Calculated properties

At the GGA-PBEsol level, GaAl5N4P2 (P3m1) (at 3 GPa) shows a lowest zone-centre optic mode frequency (negative when imaginary) of 55.63 cm-1.
According to PET-OMat-S (machine-learned potential), Mg3Rh2PtIn3 (P-62m) has a lowest zone-centre optic mode frequency (negative when imaginary) of 72.53 cm-1.
According to MACE-MPA-0 (machine-learned potential), Sn4GaZnCo6 (P6/mmm) has a lowest zone-centre optic mode frequency (negative when imaginary) of 37.86 cm-1.
At the MACE-MPA-0 (machine-learned potential) level, Cd3LiCsO4 (Cm) shows a lowest zone-centre optic mode frequency (negative when imaginary) of 47.46 cm-1.
According to GGA-PBEsol, Ge2STe (Cm) (+1.5% biaxial (100) strain at constant perpendicular cell length) has a lowest zone-centre optic mode frequency (negative when imaginary) of 41.98 cm-1.
According to rVV10, Zr3SnSTe7 (P3m1) (under biaxial strain of -2.4% in the (0001) plane) has a lowest zone-centre optic mode frequency (negative when imaginary) of 12.74 cm-1.
At the r²SCAN level, PbCO2Cl (C2/m) (+1% biaxial strain in the (010) plane) shows a lowest zone-centre optic mode frequency (negative when imaginary) of 34.08 cm-1, a mean clamped-ion dielectric constant of 4.160 and a mean long-wavelength refractive index of 2.040.
According to SevenNet-l3i5 (machine-learned potential), In3GaPSb3 (Pm) (+4.5% shear strain between [001] and [010]) has a lowest zone-centre optic mode frequency (negative when imaginary) of 30.25 cm-1.
According to Stillinger-Weber (force field), Zn3CdSe4 (R3m) (under biaxial strain of +1.2% in the (11-20) plane) has a lowest zone-centre optic mode frequency (negative when imaginary) of 49.10 cm-1.
According to HISS, MgYSn2 (P4/mmm) (+1.5% shear strain between [001] and [110]) has a lowest zone-centre optic mode frequency (negative when imaginary) of 85.90 cm-1.
At the GGA-PBEsol level, PdRb2F6 (P-3m1) (keeping the K2PdF6 lattice) shows a lowest zone-centre optic mode frequency (negative when imaginary) of 86.16 cm-1, a mean clamped-ion dielectric constant of 2.709, a mean long-wavelength refractive index of 1.646 and a double refraction (ne − no) of -0.047.
According to HSE, RuTiAs (P-62m) has a lowest zone-centre optic mode frequency (negative when imaginary) of -55.48 cm-1.
At the r²SCAN level, Ta4Cr3 (P6/mmm) (+1.2% uniaxial strain along [0001]) shows a lowest zone-centre optic mode frequency (negative when imaginary) of 109.4 cm-1.
At the HSE level, Cd5STe4 (I-4) (+1.12% shear strain between [001] and [110]) shows a lowest zone-centre optic mode frequency (negative when imaginary) of 43.60 cm-1.
According to GGA-PBEsol, SnHgCu2Se3Te (Cm) (-1.5% biaxial (010) strain at constant perpendicular cell length) has a lowest zone-centre optic mode frequency (negative when imaginary) of 30.93 cm-1.
According to PET-OMat-S (machine-learned potential), Cu4CoFeTa2 (Cmmm) has a lowest zone-centre optic mode frequency (negative when imaginary) of -52.85 cm-1.
At the GGA-PBEsol level, InSc2N3 (P-3m1) (at 8 GPa) shows a lowest zone-centre optic mode frequency (negative when imaginary) of 132.2 cm-1, an orientation-averaged phonon thermal conductivity at room temperature of 17.78 W/mK, an in-plane (⊥ c) lattice thermal conductivity at room temperature of 19.98 W/mK, a κL along the c axis at room temperature of 13.38 W/mK and an average κL at room temperature (isotopically pure) of 17.80 W/mK.
According to HSE, CaMgAsH (P4/nmm) has a lowest zone-centre optic mode frequency (negative when imaginary) of 82.74 cm-1.
At the r²SCAN level, Si4GeSn3 (R3m) (+2% biaxial strain in the (0001) plane) shows a lowest zone-centre optic mode frequency (negative when imaginary) of 38.94 cm-1.
According to optPBE-vdW, NiPtAl2 (P4/mmm) has a lowest zone-centre optic mode frequency (negative when imaginary) of 82.59 cm-1.
At the rev-vdW-DF2 level, 1T-TaTe2 (P-3m1) shows a lowest zone-centre optic mode frequency (negative when imaginary) of 111.5 cm-1.
According to GGA-PBEsol, Ba2GeSe4 (P2_1/m) has a lowest zone-centre optic mode frequency (negative when imaginary) of 25.73 cm-1.
At the GGA-PBEsol level, tetragonal Heusler CoRh2Sb shows a lowest zone-centre optic mode frequency (negative when imaginary) of 121.3 cm-1.
At the MACE-MPA-0 (machine-learned potential) level, NbB3 (R-3m) shows a lowest zone-centre optic mode frequency (negative when imaginary) of 172.9 cm-1.
At the GGA-PBEsol level, CaGeO3 perovskite (Pnma) (under biaxial strain of -2.25% in the (100) plane) shows a lowest zone-centre optic mode frequency (negative when imaginary) of 147.0 cm-1, a mean clamped-ion dielectric constant of 4.453 and a mean long-wavelength refractive index of 2.110.
According to r2SCAN+rVV10, TiSTe (P-3m1) (under biaxial strain of -3% in the (0001) plane) has a lowest zone-centre optic mode frequency (negative when imaginary) of 33.01 cm-1.
At the PET-MAD-S 1.6 (machine-learned potential) level, In5N2PSbAs (Cm) shows a lowest zone-centre optic mode frequency (negative when imaginary) of 45.72 cm-1.
According to r²SCAN, Ga3InNP2As (Pmm2) (under biaxial strain of -1.5% in the (001) plane) has a lowest zone-centre optic mode frequency (negative when imaginary) of 77.13 cm-1.
According to HSE, ZnMoNb2 (P4/mmm) ([110] axis strained uniaxially by -1.5%) has a lowest zone-centre optic mode frequency (negative when imaginary) of 132.6 cm-1.
At the r²SCAN level, W3Hf2 (R-3m) (keeping the Ti2W3 lattice) shows a lowest zone-centre optic mode frequency (negative when imaginary) of 137.3 cm-1.
At the GGA-PBEsol level, Ru3Zr2Hf (P4/mmm) ([001] axis strained uniaxially by -4.5%) shows a lowest zone-centre optic mode frequency (negative when imaginary) of 78.19 cm-1.
At the r²SCAN level, CdZn3Se2Te2 (Pm) shows a lowest zone-centre optic mode frequency (negative when imaginary) of 40.17 cm-1.